First-principles data

tantalum dihydride (TaH2) in Fm-3m | r2SCAN meta-GGA | calculated band gap 0.00 eV
Ca2MgPt3Al4 in P-4m2 | r2SCAN meta-GGA | resistivity–mean free path product along the worst axis 31.0 ×10⁻¹⁶ Ω m²
CrNiSb2 in P-3m1 | r2SCAN meta-GGA | average Cr Bader charge 0.73 e | average Ni Bader charge -0.28 e | average Sb Bader charge -0.22 e
La2CoRuGe2 in P-4m2 | r2SCAN meta-GGA | resistivity–mean free path product along the worst axis 34.2 ×10⁻¹⁶ Ω m²
C13H17Cl2NO in P2_1 | r²SCAN+rVV10 | m* of holes at 2° from the a-axis 6.4 m₀ | hole eff. mass (b direction) 9.3 m₀
Ba2Ir7O18 in P-1 | r2SCAN meta-GGA | calculated band gap including spin-orbit coupling 0.00 eV
NiCrSbO6 in P4_2nm | r²SCAN+U shifted to the HSE06 gap | calculated optical absorption onset relative to Eg 0.10 eV | energy at which direct absorption first reaches 10 per micrometre 1.07 eV | direct optical absorption coefficient α at λ = 589 nm 29 per μm | theoretical maximum power conversion efficiency of a 0.5 μm thick solar cell from direct absorption 28.0 %
Ta5V5Ga6 in Pm | r2SCAN meta-GGA | total magnetic moment per atom 0.00 μB/atom